| formula | space group | functional | remark | formation energy [eV per atom] |
|---|---|---|---|---|
| GaAlO3 | R-3 | DFT (LDA) | - | -2.87 |
| YCu₃Si₂ | Cmmm, #65 | SCAN | doubtful: it includes the strain energy of another functional's geometry | -0.42 |
| Rb2NaAlH6 | Fm-3m | DFT-PBEsol | - | -0.28 |
| BaCa₃ZnAg | Imm2, #44 | DFT-HSE06 | - | -0.13 |